harmonic transition-state theory on rev-vdW-DF2 gives CH$_{2}$C* dissociation to CHC* + H* at the (211) surface of iridium (remark: this method missed its lab check on barriers) a log10 k$_{f}$(200 °C) in s⁻¹ of 11.4, a log10 k$_{f}$(300 °C) in s⁻¹ of 11.6, a log10 k$_{f}$(400 °C) in s⁻¹ of 11.8 and a log10 of the reverse reaction rate per site in s⁻¹ at unit coverages and 300 °C of 5.1.
harmonic transition-state theory on optB88-vdW//rev-vdW-DF2 gives CH$_{2}$CCHC* dissociation to CHCCHC* + H* at the (0001) surface of ruthenium (remark: the same calculation in rev-vdW-DF2 missed its lab check on barriers) a log10 k$_{f}$(200 °C) in s⁻¹ of 8.7, a log10 k$_{f}$(300 °C) in s⁻¹ of 9.5, a log10 k$_{f}$(400 °C) in s⁻¹ of 10.1 and a log10 of the reverse reaction rate per site in s⁻¹ at unit coverages and 300 °C of 6.9.
harmonic transition-state theory on rev-vdW-DF2 gives MoO$_{2}$I$_{2}$* dissociation to MoO$_{2}$I* + I* at the (321) surface of molybdenum (remark: this method missed its lab check on barriers; it probably has a faster way to split) a log10 k$_{f}$(200 °C) in s⁻¹ of 10.7, a log10 k$_{f}$(300 °C) in s⁻¹ of 11.1, a log10 k$_{f}$(400 °C) in s⁻¹ of 11.3, a log10 of the reverse reaction rate per site in s⁻¹ at unit coverages and 300 °C of 9.5 and a log10 of the reactive sticking coefficient at 300 °C of 0.0.
harmonic transition-state theory on RPBE//rev-vdW-DF2 gives CCCHCC* → CHCC* + C2* on Al-terminated θ-CuAl$_{2}$(001) a log10 k$_{f}$(200 °C) in s⁻¹ of 1.8, a log10 k$_{f}$(300 °C) in s⁻¹ of 3.6 and a log10 k$_{f}$(400 °C) in s⁻¹ of 4.9.
harmonic transition-state theory on RPBE//rev-vdW-DF2 gives the surface step CH$_{3}$C(CH$_{2}$)NC* + O* → CH$_{3}$C(CH)NC* + OH* on the (111) face of nickel a log10(k$_{f}$/s⁻¹) at 200 °C, per site at unit coverages of 5.7, a log10(k$_{f}$/s⁻¹) at 300 °C, per site at unit coverages of 7.2, a log10(k$_{f}$/s⁻¹) at 400 °C, per site at unit coverages of 8.2 and a log10 of the reverse reaction rate per site in s⁻¹ at unit coverages and 300 °C of 5.5.
harmonic transition-state theory on rev-vdW-DF2 gives the reaction Al(Me-amd)I* → AlI* + Me-amd* on Al/Sc-terminated Al3Sc(111) (Me-amd: N,N'-dimethylacetamidinate) (remark: this method missed its lab check on barriers; DFT didn't follow the whole path) a log10 k$_{f}$(200 °C) in s⁻¹ of 5.5, a log10 k$_{f}$(300 °C) in s⁻¹ of 6.4, a log10 k$_{f}$(400 °C) in s⁻¹ of 7.1 and a log10 of the reverse reaction rate per site in s⁻¹ at unit coverages and 300 °C of 10.2.
harmonic transition-state theory on r²SCAN+rVV10//rev-vdW-DF2 gives splitting of adsorbed cyclo[CH(SiCl$_{2}$)CHCHCHCH] into adsorbed Cp and adsorbed SiCl$_{2}$ on the Co/Si-terminated (100) facet of CoSi (remark: the same calculation in rev-vdW-DF2 missed its lab check on barriers; the slab's lower magnetic state isn't used) a log10 k$_{f}$(200 °C) in s⁻¹ of 5.9, a log10 k$_{f}$(300 °C) in s⁻¹ of 7.2, a log10 k$_{f}$(400 °C) in s⁻¹ of 8.2 and a log10 of the reverse reaction rate per site in s⁻¹ at unit coverages and 300 °C of 8.5.
harmonic transition-state theory on optB88-vdW//rev-vdW-DF2 predicts that Mo(NH)(PF$_{3}$)* → MoN(PF$_{3}$)* + H* on the Mo/N-terminated β-Mo$_{2}$N(001) surface (remark: the same calculation in rev-vdW-DF2 missed its lab check on barriers; the barrier may be far too high, as the path may not begin at the reactant's lowest pose) has a log10 k$_{f}$(200 °C) in s⁻¹ of -0.2, a log10 k$_{f}$(300 °C) in s⁻¹ of 2.3, a log10 k$_{f}$(400 °C) in s⁻¹ of 4.0 and a log10 of the reverse reaction rate per site in s⁻¹ at unit coverages and 300 °C of 2.9.
harmonic transition-state theory on r²SCAN+rVV10//rev-vdW-DF2 gives the reaction Ta((CH3)3CN)(N(CH3)2)(NH3)* → Ta((CH3)3CN)(HN(CH3)2)(NH2)* on N-terminated ε-TaN(10-11) (remark: the same calculation in rev-vdW-DF2 missed its lab check on barriers) a log10 k$_{f}$(200 °C) in s⁻¹ of -2.5, a log10 k$_{f}$(300 °C) in s⁻¹ of 0.2, a log10 k$_{f}$(400 °C) in s⁻¹ of 2.1 and a lg(k$_{rev}$/s⁻¹) at 300 °C of -0.9.
harmonic transition-state theory on optB88-vdW//rev-vdW-DF2 predicts that the surface step Rh(CH$_{3}$)F$_{5}$* + H* → RhF$_{5}$* + CH$_{4}$* on the (111) face of rhodium (remark: the same calculation in rev-vdW-DF2 missed its lab check on barriers; the saddle is only one stage's, and another may be higher; a much lower path may exist; DFT didn't follow the whole path) has a log10(k$_{f}$/s⁻¹) at 200 °C, per site at unit coverages of -0.3, a log10(k$_{f}$/s⁻¹) at 300 °C, per site at unit coverages of 2.0, a log10(k$_{f}$/s⁻¹) at 400 °C, per site at unit coverages of 3.7 and a log10 of the reverse reaction rate per site in s⁻¹ at unit coverages and 300 °C of -4.1.
harmonic transition-state theory on RPBE//rev-vdW-DF2 gives scission of SiFI₂* into SiI₂* and F* on the (011) face of IrSi terminated by Si (axes b < a < c) a log10 k$_{f}$(200 °C) in s⁻¹ of 7.2, a log10 k$_{f}$(300 °C) in s⁻¹ of 8.1, a log10 k$_{f}$(400 °C) in s⁻¹ of 8.8 and a log10 of the reverse reaction rate per site in s⁻¹ at unit coverages and 300 °C of 2.9.
harmonic transition-state theory on optB88-vdW//rev-vdW-DF2 predicts that the surface step CH$_{3}$CCH* + O* → CH$_{2}$CCH* + OH* on the (110) face of tungsten (remark: the same calculation in rev-vdW-DF2 missed its lab check on barriers) has a log10(k$_{f}$/s⁻¹) at 200 °C, per site at unit coverages of -5.0, a log10(k$_{f}$/s⁻¹) at 300 °C, per site at unit coverages of -1.9, a log10(k$_{f}$/s⁻¹) at 400 °C, per site at unit coverages of 0.3 and a log10 of the reverse reaction rate per site in s⁻¹ at unit coverages and 300 °C of 10.4.
harmonic transition-state theory on rev-vdW-DF2 gives SiO_ads → O_ads + Si_ads on tetragonal-phase WSi$_{2}$(112), Si-terminated (remark: this method missed its lab check on barriers) a log10 k$_{f}$(200 °C) in s⁻¹ of 8.5, a log10 k$_{f}$(300 °C) in s⁻¹ of 9.2, a log10 k$_{f}$(400 °C) in s⁻¹ of 9.7 and a log10 of the reactive sticking coefficient at 300 °C of 0.0.
harmonic transition-state theory on RPBE//rev-vdW-DF2 gives the reaction Co(acac)* → Co* + acac* on Al/Co-terminated CoAl(110) (acac: acetylacetonate) (remark: the program warned about an electronic state; may include the slab's own magnetism; DFT didn't follow the whole path) a log10 k$_{f}$(200 °C) in s⁻¹ of 5.9, a log10 k$_{f}$(300 °C) in s⁻¹ of 7.3 and a log10 k$_{f}$(400 °C) in s⁻¹ of 8.3.
harmonic transition-state theory on r²SCAN+rVV10//rev-vdW-DF2 gives the reaction MoCl5* + Si* → MoCl4* + SiCl* on Si-terminated hexagonal MoSi2(10-11) (remark: the same calculation in rev-vdW-DF2 missed its lab check on barriers; the surface itself rearranges) a log10(k$_{f}$/s⁻¹) at 200 °C, per site at unit coverages of -1.7, a log10(k$_{f}$/s⁻¹) at 300 °C, per site at unit coverages of 0.9, a log10(k$_{f}$/s⁻¹) at 400 °C, per site at unit coverages of 2.7 and a log10 of the reverse reaction rate per site in s⁻¹ at unit coverages and 300 °C of -2.1.
harmonic transition-state theory on optB88-vdW//rev-vdW-DF2 predicts that the reaction CH3CCH* → CH3CC* + H* on Al/Ni-terminated NiAl(110) precovered with 12.8 Al per nm² (0.94 nm² cell) (remark: the same calculation in rev-vdW-DF2 missed its lab check on clean surfaces' barriers) has a log10 k$_{f}$(200 °C) in s⁻¹ of -4.9, a log10 k$_{f}$(300 °C) in s⁻¹ of -1.8, a log10 k$_{f}$(400 °C) in s⁻¹ of 0.3, a log10 of the reverse reaction rate per site in s⁻¹ at unit coverages and 300 °C of 3.6 and a log10 of the reactive sticking coefficient at 300 °C of -3.2.
harmonic transition-state theory on optB88-vdW//rev-vdW-DF2 predicts that the reaction Ni(cyclo[CCHCHCHCH])(CH2CHCH2)* → Ni(CH2CHCH2)* + cyclo[CCHCHCHCH]* on Si-terminated NiSi2(111) (remark: the same calculation in rev-vdW-DF2 missed its lab check on barriers; the barrier may be far too high, as the path may not begin at the reactant's lowest pose) has a log10 k$_{f}$(200 °C) in s⁻¹ of 9.0, a log10 k$_{f}$(300 °C) in s⁻¹ of 9.9, a log10 k$_{f}$(400 °C) in s⁻¹ of 10.6 and a log10 of the reverse reaction rate per site in s⁻¹ at unit coverages and 300 °C of 5.1.
harmonic transition-state theory on rev-vdW-DF2 predicts that the reaction Ir(acac)2* → Ir(acac)* + acac* on Al/Ir-terminated IrAl(110) (acac: acetylacetonate) (remark: this method missed its lab check on barriers; DFT didn't follow the whole path) has a log10 k$_{f}$(200 °C) in s⁻¹ of -2.6, a log10 k$_{f}$(300 °C) in s⁻¹ of 0.4, a log10 k$_{f}$(400 °C) in s⁻¹ of 2.6 and a log10 of the reverse reaction rate per site in s⁻¹ at unit coverages and 300 °C of -3.5.
harmonic transition-state theory on optB88-vdW//rev-vdW-DF2 gives the reaction CH3CH2CH2CH* → CH3CH2CH2C* + H* on Ni/Si-terminated NiSi(010) (axes b < a < c) (remark: the same calculation in rev-vdW-DF2 missed its lab check on barriers) a log10 k$_{f}$(200 °C) in s⁻¹ of 4.5, a log10 k$_{f}$(300 °C) in s⁻¹ of 6.0, a log10 k$_{f}$(400 °C) in s⁻¹ of 7.1 and a log10 of the reverse reaction rate per site in s⁻¹ at unit coverages and 300 °C of 7.1.
harmonic transition-state theory on rev-vdW-DF2 gives the surface step CH$_{3}$CH(CH$_{3}$)NC(CH$_{3}$)NC(CH$_{2}$)CH$_{2}$* + O* → CH$_{3}$CH(CH$_{2}$)NC(CH$_{3}$)NC(CH$_{2}$)CH$_{2}$* + OH* on the (111) face of copper (remark: this method missed its lab check on barriers) a log10(k$_{f}$/s⁻¹) at 200 °C, per site at unit coverages of 1.5, a log10(k$_{f}$/s⁻¹) at 300 °C, per site at unit coverages of 3.4, a log10(k$_{f}$/s⁻¹) at 400 °C, per site at unit coverages of 4.8 and a log10 of the reverse reaction rate per site in s⁻¹ at unit coverages and 300 °C of 4.6.
harmonic transition-state theory on r²SCAN+rVV10//rev-vdW-DF2 predicts that the elementary step CH$_{2}$OH* → HCHO* + H* at the Al/Rh-terminated (110) surface of RhAl (remark: the same calculation in rev-vdW-DF2 missed its lab check on barriers) has a log10 k$_{f}$(200 °C) in s⁻¹ of 8.8, a log10 k$_{f}$(300 °C) in s⁻¹ of 9.5, a log10 k$_{f}$(400 °C) in s⁻¹ of 10.0 and a log10 of the reverse reaction rate per site in s⁻¹ at unit coverages and 300 °C of 4.9.
harmonic transition-state theory on r²SCAN+rVV10//rev-vdW-DF2 gives the reaction iPr-amd* + O* → CH3CH(CH2)NC(CH3)NCH(CH3)CH3* + OH* on Co(0001) (iPr-amd: N,N'-diisopropylacetamidinate) (remark: the same calculation in rev-vdW-DF2 missed its lab check on barriers; its magnetic state may differ from rev-vdW-DF2's) a log10(k$_{f}$/s⁻¹) at 200 °C, per site at unit coverages of 0.4, a log10(k$_{f}$/s⁻¹) at 300 °C, per site at unit coverages of 2.4, a log10(k$_{f}$/s⁻¹) at 400 °C, per site at unit coverages of 3.9 and a log10 of the reverse reaction rate per site in s⁻¹ at unit coverages and 300 °C of 1.1.
harmonic transition-state theory on rev-vdW-DF2 predicts that cyclo[CH(SiH$_{2}$)CHCHCHCH]* → cyclo[CH(SiH)CHCHCHCH]* + H* on the Si-terminated (10-12) surface of NbSi$_{2}$ (remark: this method missed its lab check on barriers) has a log10 k$_{f}$(200 °C) in s⁻¹ of 6.1, a log10 k$_{f}$(300 °C) in s⁻¹ of 7.4, a log10 k$_{f}$(400 °C) in s⁻¹ of 8.3 and a log10 of the reverse reaction rate per site in s⁻¹ at unit coverages and 300 °C of 6.8.
harmonic transition-state theory on RPBE//rev-vdW-DF2 predicts that the CH$_{3}$CH(CH$_{3}$)O* → CH$_{3}$C(CH$_{3}$)O* + H* step on the Al-terminated γ-TiAl(110) slab has a log10 k$_{f}$(200 °C) in s⁻¹ of -7.3, a log10 k$_{f}$(300 °C) in s⁻¹ of -3.9, a log10 k$_{f}$(400 °C) in s⁻¹ of -1.5 and a log10 of the reverse reaction rate per site in s⁻¹ at unit coverages and 300 °C of 1.1.
harmonic transition-state theory on r²SCAN+rVV10//rev-vdW-DF2 gives the reaction cyclo[CH(SiH3)CHCHCHCH]* → cyclo[CH(SiH2)CHCHCHCH]* + H* on Si/Ti-terminated C54-TiSi2(131) (axes a < b < c) (remark: the same calculation in rev-vdW-DF2 missed its lab check on barriers) a log10 k$_{f}$(200 °C) in s⁻¹ of 12.9, a log10 k$_{f}$(300 °C) in s⁻¹ of 13.0, a log10 k$_{f}$(400 °C) in s⁻¹ of 13.0 and a log10 of the reactive sticking coefficient at 300 °C of 0.0.
harmonic transition-state theory on optB88-vdW//rev-vdW-DF2 gives the reaction Ti(N(CH3)2)Cp(NH)* → Ti(N(CH3)2)CpN* + H* on N/Ti-terminated TiN(100) (remark: the same calculation in rev-vdW-DF2 missed its lab check on barriers) a log10 k$_{f}$(200 °C) in s⁻¹ of -2.9, a log10 k$_{f}$(300 °C) in s⁻¹ of -0.2, a log10 k$_{f}$(400 °C) in s⁻¹ of 1.8 and a log10 of the reverse reaction rate per site in s⁻¹ at unit coverages and 300 °C of 6.4.